BaSbAs (space group P2$_1$/m) was studied in PBEsol (remark: doubtful), where its density of electronic states g(E) within roughly 0.2 eV on either side of the Fermi level equals 0.320 states/eV per atom. TlZr$_5$ (space group Cmmm) ((010) biaxial strain, ε = +2.4%) was studied in PET-OMAD-S (machine-learned potential), where its energy difference ΔE with respect to the unstrained lattice equals 7.348 meV/atom and its average in-plane normal stress (+ tensile, − compressive) equals 2.048 GPa. Bi2Sb2Se3Te3 (space group P2/m) was studied in rVV10, where its volume per atom equals 32 Å³/atom. IrSbTe (space group Pmn2$_1$) was studied in r²SCAN (remark: doubtful: the gap is so narrow that the bands may be crossed or inverted), where its calculated bandgap equals 0.0 eV.